Computed values

Formula & Space group & System & Method & Result \\
\hline
SrLa₄Mg & P4/mmm, #123 & - & DFT (PBEsol) & formation energy 0.02 eV per atom \\
MnB₄ (manganese tetraboride) & Immm, #71 & magnetic ordering: UUD & HSE12s & magnetic moment 0.05 μB per atom \\
Mo₃Ag & Pm3̄n, #223 & - & SCAN+rVV10 & calculated band gap 0.00 eV \\
hexagonal lanthanum sesquioxide & - & ε_[112̄0] = +2%, uniaxial & PET-OMat-S (machine-learned potential) & energy relative to the unstrained cell 1.342 meV/atom; uniaxial stress, positive in tension 1.303 GPa \\
Ba2Zn2Sn & C2/c & - & PET-OMAD-S (machine-learned potential) & formation energy -0.35 eV per atom \\
Al₂IBr & C2/m, #12 & same cell size and shape as Ga₂IBr & r2SCAN-L & electron effective mass 0.59 electron masses \\
MoNi₇ & P6̄m2, #187 & +0.5% isotropic strain within the (0001) plane & r2SCAN meta-GGA & lattice constant a 5.026 Å; lattice constant c 4.051 Å; density 9.498 g/cm³; mean distance to the nearest neighbour 2.483 Å; shortest distance from Mo to its first shell of neighbours 2.505 Å; longest distance from Mo to its first shell of neighbours 2.513 Å \\
K₂SI₃Br₃ & Fmm2, #42 & +2.4% biaxial strain in (001), no Poisson relaxation & HSE06 hybrid DFT & calculated band gap 1.64 eV \\